First-principles data

Intact adsorbed MoF6 on bare GaAs(110) (coverage 0.74 per nm²) was studied in r2SCAN on r2SCAN+rVV10 geometries, where its adsorption-induced vacuum level shift ΔE_vac (relative to the surface without adsorbate) equals 0.48 eV. Cadmium on the zinc sublattice at the Zn-core 30° Shockley partial dislocation in ZnTe (No. 216) (Burgers vector 1/6⟨112⟩, line along ⟨110⟩, glide plane (111), core structure: glide set, unreconstructed, one defect per 17.3 Å of line) was studied in HSE06 on r2SCAN geometries (remark: the same calculation in r2SCAN missed its lab check in Si), where its binding energy to the dislocation in charge state 0 (positive = attractive) equals 0.10 eV. Within r2SCAN+rVV10 on rev-vdW-DF2 geometries, an ordered monolayer of the phosphonic acid C11H26NO3P (R-PO(OH)2 → RPO3H* + ½ H2, R = 11-aminoundecyl) on bare Al(111) substrate (surface density 3.63 molecules per nm², 1 in each cell) (remark: this kind of calculation missed its lab check; such changes were mostly too negative; a thicker slab binds a little more weakly) is found to have a work function change upon coating of -2.44 eV. Within DFT-r2SCAN, the 16 O atoms (those within 4 Å of the defect) at an O vacancy with one H 2.2 Å away (charge -1; as H on metal; the missing O was bonded to 1 Ga and 3 Zn; the metals nearest to the vacant site are Ga at 1.5 Å, Zn at 1.7 Å, Zn at 1.8 Å, Zn at 2.0 Å and Ga at 3.3 Å) in amorphous Ga-Zn-O with Ga:Zn = 1:1 (remark: not checked against measurements; a learned potential made the glass; metals trap two of the electrons; without the cell's charged background, about 0.2 eV higher per unit of positive charge) is found to have a mean initial-state chemical shift in O 1s binding energy with respect to the same sites in the defect-free host of -0.01 eV. Within r2SCAN+rVV10, a surface Ni atom (bonded to H and 5 Si, and to Si of the adsorbate; 0.2 Å above the adsorbate-free surface's top heavy atom) beside intact adsorbed SiH3(NEt2) on bare NiSi(010), in the setting Pnma, whose b is the shortest axis (coverage 0.89 per nm²) (remark: the thin slab distorts; the surface is metastable, as it has a lower form) is found to have an internuclear distance of the nickel-hydrogen bond of 1.59 Å, a shortest Ni–Si bond length of 2.36 Å, a longest Ni–Si bond length of 2.64 Å and a distance from surface Ni to the bonded Si atom of the adsorbate of 2.26 Å. HNMe2 adsorbed on GaN(0001), with H on three in four of the top Ga atoms (adsorbed without dissociation, 0.95/nm²) was studied in RPBE-D3//r2SCAN+rVV10 (remark: not checked against measurements; the slab has an unscreened polarization field; a bond of the surface opens), where its adsorption energy (negative if bound) equals -1.57 eV. Within DFT-r2SCAN, a Zn atom (bonded to 4 O; 3.77 Å from the defect) at an O vacancy (charge +2; the missing O was bonded to 3 In; nearest metals In at 2.1 Å, In at 2.2 Å, In at 2.4 Å, Ga at 3.2 Å and In at 3.3 Å) in amorphous-phase InGaZnO4 (remark: not checked against measurements; a learned potential made the glass; without the cell's charged background, about 0.2 eV higher per unit of positive charge; with the core hole its sign may differ) is found to have an initial-state Zn 1s core-level shift (CLS) from the mean Zn binding energy in the defect-free film of 0.19 eV and a Zn 1s binding energy shift in the initial-state approximation, relative to the same atom without the defect of 0.36 eV. A free-standing 0.81 nm diameter [100] nanowire of Al3Zr (I4/mmm) (D023 structure, 12 atoms per repeat, as Al9Zr3) was studied in DFT-r2SCAN (remark: magnetic here, unlike the bulk, perhaps spuriously), where its average bond length change upon relaxation from the ideal cut equals -2.2 % and its maximum internuclear distance across the wire equals 6.4 Å. An O atom (bonded to 1 In and 3 Zn; 2.97 Å from the defect) at an O vacancy with one H 4.0 Å away (charge -1; as H on metal; the missing O was bonded to 4 Zn; the metals nearest to the vacant site are In at 1.9 Å, Zn at 2.0 Å, Zn at 2.0 Å, Zn at 2.0 Å and In at 3.2 Å) in amorphous In-Zn-O with In:Zn = 1:5 was studied in DFT-r2SCAN (remark: such values missed their lab check; a learned potential made the glass; it may ionize in a larger cell; metals trap two of the electrons, and in HSE06 such forms are almost never as stable as charge +1), where its C_Q(¹⁷O) equals -3.08 MHz and its quadrupole asymmetry parameter η equals 0.29. dissociation of adsorbed NHNH into 2 adsorbed NH on Rh(100) was studied in rev-vdW-DF2 (remark: this method missed its lab check), where its E_a from the adsorbed reactant equals 0.84 eV and its saddle-point energy with respect to the gaseous reactant equals -2.28 eV. Within DFT (LDA), polar orthorhombic (Pca21) HfO2 with Ce on 12.5% of the cation sites (clamped to the polar phase's (111) plane at -2% biaxial strain, in its own lowest orientation, one quasi-random Hf28Ce4O64 cell) (remark: not checked against measurements) is found to have a pseudocubic lattice parameter, shortest axis of 5.011 Å, an intermediate pseudocubic lattice parameter of 5.034 Å and a longest pseudocubic axis of 5.168 Å. Within DFT-HSE06, a Mn substitutional on Ge (MnGe) in rutile GeO2 (net spin moment: 3 μB for charge 0, 4 μB for charge -1) is found to have a total mass-weighted distortion ΔQ (0/-1) of 1.27 amu^½ Å and a maximum displacement of any atom between the q = 0 and q = -1 geometries of 0.14 Å. The recoil ejection of Al2Cl5 from the surface of hydroxylated α-Al2O3(0001), with 15.3 bridging OH per nm², then modified (OH replaced by Cl: 15.3 per nm²) (kick along the outward normal to the group Al2Cl5 as a whole, which has 2 Al-Cl bonds to the surface and whose Al lies 1.71 Å below the highest atom, 1.37 nm² cell at 0 K, one trajectory after a recoil of 3.395 eV, the departing fragment being the kicked atoms with any ligands that hung on them, less any that have broken away) was studied in r2SCAN molecular dynamics, where its m_sph of the departing fragment at t = 32.04 fs equals 0.00 Bohr magnetons, its m_sph of the departing fragment at t = 65.04 fs equals 0.00 Bohr magnetons, its m_sph of the departing fragment at t = 98.04 fs equals 0.00 Bohr magnetons, its m_sph of the departing fragment at t = 137.04 fs equals 0.00 Bohr magnetons, its m_sph of the departing fragment at t = 176.04 fs equals 0.00 Bohr magnetons and its m_sph of the departing fragment at t = 218.04 fs equals 0.00 Bohr magnetons. A freestanding 0.77-nm-diameter nanowire oriented along the [010] direction of Cu3Al (No. 59) (with a the shorter of a and b, 20 atoms per period, composition Al5Cu15) was studied in DFT-r2SCAN, where its N_broken/N_bulk for bonds no longer than 3.08 Å in the ideal cut equals 30 % and its share of atoms with fewer nearest neighbours than in the bulk (ideal cut) equals 80 %. Within HSE06 on r2SCAN geometries, an O atom (bonded to 2 Ga; to 3 Ga without the defect; 3.00 Å from the defect) at an O vacancy holding two H (charge +2; as one H on metal and a hydroxyl; the missing O was bonded to 3 Ga; nearest metals Ga at 1.8 Å, Ga at 1.9 Å, Ga at 2.3 Å, Ga at 3.0 Å and Ga at 3.7 Å) in amorphous-phase Ga2O3 (remark: such values missed their lab check; a learned potential made the glass) is found to have a C_Q(¹⁷O) of 4.71 MHz. NH3* → NH2* + H* on Ir(100) was studied in harmonic transition-state theory on r2SCAN+rVV10//rev-vdW-DF2 (remark: the same calculation in rev-vdW-DF2 missed its lab check on barriers), where its lg(k_fwd/s⁻¹) at 200 °C equals 2.5, its lg(k_fwd/s⁻¹) at 300 °C equals 4.2, its lg(k_fwd/s⁻¹) at 400 °C equals 5.3, its log₁₀(k_−1/s⁻¹), reverse step, per site with θ = 1 for each reacting adsorbate, T = 300 °C equals 0.3 and its log10 of the reactive uptake coefficient per gas-surface collision at T = 300 °C equals 0.0. Within HSE06-D3(BJ)//r2SCAN+rVV10, the reaction TaCl5 → TaCl4* + Cl* (dissociative adsorption) on monoclinic HfO2(-111), bare (slab area 1.31 nm² per cell) is found to have a calculated thin-slab band gap including surface states before the reaction of 5.62 eV, a position of the slab's highest filled level on the vacuum scale prior to the reaction step of -7.55 eV, an energy of the slab's lowest unoccupied state relative to the vacuum level before reaction of -1.94 eV, a calculated E_LUMO − E_HOMO of the thin slab in the TS configuration (surface states counted) of 3.43 eV and a calculated energy gap of the thin slab including surface states with the products bound to the surface of 3.67 eV. the gas-phase abstraction MoH2(EtCp)2 + H → MoH(EtCp)2 + H2 was studied in ωB97X-D3(BJ), where its first product's Hirshfeld charge on molybdenum equals 0.36 e, its length of the new H-H bond in the second product equals 0.76 Å and its Mayer bond order of the newly formed hydrogen–hydrogen bond in the second product equals 1.00. the gas-phase dissociative ionization e⁻ + CoCl2(NHMe2) → CoCl2⁺ + HNMe2 + 2 e⁻ was studied in CCSD(T)//ωB97X-D3(BJ) (remark: not checked against measurements), where its thermochemical threshold at 0 K equals 12.07 eV. the rupture of the Si–N bond of Si(NH2)2(OH)-NH2 (a molecular model of silicon nitride) by the HF2⁻ anion together with the NH4⁺ cation in water (reactants plus 3 explicit H2O, preformed etchant complex conc. 1 M, associative mechanism) was studied in r2SCAN-D4/SMD//B3LYP-D4 (remark: this method missed its lab check; the change with temperature is unreliable; ωB97M-V's Si-N barriers are far below those from measured etch rates), where its log10 k (Eyring, per bond, k in s⁻¹, 80 °C, 1 M preassociated etchant) equals 9.1. Within HSE06 on r2SCAN geometries, an O atom (bonded to 2 In and 2 Zn; 3.42 Å from the defect) at an O vacancy holding one H (charge +1; as H on metal; the missing O was bonded to 3 In; nearest metals In at 2.0 Å, In at 2.3 Å, In at 2.4 Å, In at 3.1 Å and In at 3.2 Å) in amorphous In-Zn-O with In:Zn = 2:1 (remark: such values missed their lab check; a learned potential made the glass; the structure isn't a minimum in HSE06) is found to have a C_Q(¹⁷O) of -1.93 MHz. Within rev-vdW-DF2, Ni(tmeda)(C2H5)Cl adsorbed on Al-terminated NiAl(100) (tmeda: tetramethylethylenediamine) (remark: a bond is so stretched that an adsorbate may be little more than its pieces; a pose with a barely broken bond is lower; some starts fell apart, so it may be short-lived) is found to have a minimum bond length from adsorbed-species nickel to surface aluminum of 2.48 Å, a minimum bond length from adsorbed-species hydrogen to surface aluminum of 2.02 Å, a minimum bond length from adsorbed-species chlorine to surface aluminum of 2.45 Å, a length of the Ni–C bond in the adsorbed state of 1.95 Å, a maximum C-C bond length within the adsorbate of 1.53 Å and a length of the longest C-N bond within the adsorbed species of 1.48 Å. Within LAK on r2SCAN geometries, an In atom (with a share of the trapped electrons; neighbours O at 2.08, 2.23, 2.29 and 2.34 Å; nearest metal In at 2.87 Å; 2.04 Å from the defect) at an O vacancy holding one H (charge -1; as H on metal; the missing O was bonded to 4 In; nearest metals In at 2.0 Å, In at 2.1 Å, In at 2.3 Å, In at 2.4 Å and In at 3.8 Å) in amorphous In-Ga-O with In:Ga = 1:1 (remark: such values missed their lab check, which had only other elements; a learned potential made the glass; it may ionize in a larger cell; metals trap two of the electrons, and in HSE06 such forms are almost never as stable as charge +1) is found to have a ¹¹⁵In C_Q of -390 MHz and a quadrupole asymmetry parameter η of 0.73. Within DFT-r2SCAN, an O atom (bonded to 1 In and 3 Zn; 3.65 Å from the defect) at an O vacancy (charge +2; the missing O was bonded to 2 In and 2 Zn; nearest metals Zn at 2.3 Å, Zn at 2.3 Å, In at 2.7 Å, In at 3.0 Å and Zn at 3.0 Å) in amorphous In-Zn oxide (In:Zn = 1:2) (remark: such values missed their lab check; a learned potential made the glass) is found to have a C_Q(¹⁷O) of -2.62 MHz and a quadrupole asymmetry parameter η of 0.29. interstitially incorporated Cu in amorphous Ti37Al27C36 (inserted into the largest voids, then relaxed, average over sites) was studied in DFT-r2SCAN (remark: this method missed its lab check; a learned potential made the glass; an estimate, as the glass settled further at some sites; other atoms move most in some hops; single hops understate the barrier to diffusion), where its saddle-point energy of the lowest-barrier hop relative to bulk Cu equals 0.95 eV. Within RPBE//rev-vdW-DF2, CH3O-covered Co/Si-terminated CoSi2(110) (cell cross-section 1.21 nm^2) (remark: not checked against measurements) is found to have an average formation energy per adsorbate at a coverage of 0.8 nm⁻², relative to gas-phase CH4, H2O and H2 of 0.56 eV, an average formation energy per adsorbate at a coverage of 3.3 nm⁻², relative to gas-phase CH4, H2O and H2 of 0.69 eV, an average formation energy per adsorbate at a coverage of 4.9 nm⁻², relative to gas-phase CH4, H2O and H2 of 0.87 eV, an average formation energy per adsorbate at a coverage of 6.6 nm⁻², relative to gas-phase CH4, H2O and H2 of 0.98 eV, an average formation energy per adsorbate at a coverage of 8.2 nm⁻², relative to gas-phase CH4, H2O and H2 of 1.19 eV and an average formation energy per adsorbate at a coverage of 9.9 nm⁻², relative to gas-phase CH4, H2O and H2 of 1.50 eV. Within DD-r2SCAN, Al on Sc's site in cubic Sc2O3 (Ia-3) (on the Sc site with 6 O neighbours at a mean 2.12 Å, net spin 0 μB at charge 0 and 1 μB at charge -1) (remark: such values missed their lab check) is found to have a vertical optical ionization energy, electron to the conduction band, initial charge state -1 of 1.91 eV and a vertical emission energy for radiative hole capture at charge state -1 of 4.80 eV. Within rev-vdW-DF2//r2SCAN+rVV10, the reaction HCl(g) → HCl(surface, split or whole) on bare SrO-terminated tetragonal SrTiO3(001) after adsorption of 14.9 HCl per nm² (1.21 nm^2 surface supercell) (remark: not checked against measurements; a lower structure may exist; a rebuilt layer, which a real surface needn't reach) is found to have an integral reaction energy at this coverage, averaged from zero coverage of -1.37 eV and a mean ΔE_rxn from 9.9 nm⁻² up to this coverage of -0.90 eV. Within PBEsol + Kubo-Greenwood, F randomly substituted for Si in TiSi2 (No. 70) (4% of Si sites, equivalent to 2.9 per 100 total lattice sites, no thermal vibrations, isotropic average) is found to have an electrical resistivity in the T → 0 limit of 80.4 uOhm cm and a concentration-normalised residual resistivity of the defects of 28 μΩ cm per % of sites. atomic N adsorbed on fluorinated bixbyite Y2O3(111), with 9.3 F per nm² (coverage 0.52 per nm²) was studied in rev-vdW-DF2//r2SCAN+rVV10 (remark: not checked against measurements; one of several forms of this termination; a bond of the surface opens), where its adsorption energy (negative if bound) equals -1.90 eV and its E_ads (vs. ½ N2) equals 3.25 eV. Within rev-vdW-DF2, Al(C2H5)3 adsorbed on Al-terminated γ-TiAl(110) precovered with 3.7 N(CH3)2 per nm² (cell cross-section 1.37 nm^2) (remark: it may split as it lands) is found to have a sum of net atomic Bader charges over the adsorbate of -0.02 e, a ΔWF on adsorption of 0.06 eV and a harmonic ν_max of the adsorbate of 2980 cm-1. An Al substitutional on C (AlC) in 4H-SiC (4H host, defect of charge -1 at the C site having 4 Si atoms 1.89 Å away) was studied in DFT-r2SCAN (remark: metastable, as the same atoms form a lower defect), where its avg. Bader charge (4 Si sites, 2.2 Å from defect center) equals 1.43 e, its Bader charge on a single Si atom at 3.1 Å from the defect centre equals 2.70 e, its avg. Bader charge (10 C sites, 3.2 Å from defect center) equals -2.74 e and its avg. Bader charge (2 Si sites, 4.8 Å from defect center) equals 2.75 e.